Computed values

r2SCAN gives monoclinic AlGaInP₃ (space group No. 8) (remark: doubtful) an electron effective mass of 0.36 m₀.
PBE gives monoclinic NbO₈Ti₃ (space group No. 10) a volume per atom of 11.0 Å³/atom.
PBEsol predicts that orthorhombic Ag₃Cu₃In₂ (space group No. 25) has a volume per atom of 16.5 Å³/atom.
PBE predicts that rhombohedral C₂TaZr (space group No. 166) has a volume per atom of 12.0 Å³/atom.
revTPSS gives cubic Cd₃Pd (space group No. 221) (ε_[001] = +1.5%, uniaxial) an average DOS within approximately ±0.2 eV of the Fermi level of 0.303 states/eV per atom and a mean Fermi velocity ⟨vF⟩ of 11.89 10⁵ m/s.
PW91 predicts that a 2D slab of SSe₃W₂ (+3% in-plane uniaxial strain perpendicular to the shortest lattice vector) (remark: doubtful) has a hole effective mass (harmonic mean over directions) of 0.422 m₀.
LDA predicts that cubic barium hydride fluoride (space group No. 216) (remark: without LO-TO splitting) has a highest optical phonon frequency at Γ of 781 cm⁻¹.
PBEsol predicts that rhombohedral AlIn₃O₆ (space group No. 146) (-1.6% isotropic strain within the (0001) plane) has a calculated minimum direct band gap of 1.926 eV.
PBE gives rhombohedral BaOSSr (space group No. 160) an E_form of -2.26 eV atom⁻¹.
PBEsol gives orthorhombic CSn₂ (space group No. 74) a volume per atom of 20.3 Å³/atom.
SevenNet-0 (machine-learned potential) predicts that trigonal BCNb₄Te₂ (space group No. 164) has a volume per atom of 16.8 Å³/atom.
PBE predicts that trigonal CoMn₂O₃ (space group No. 164) has an E_form of -1.04 eV atom⁻¹.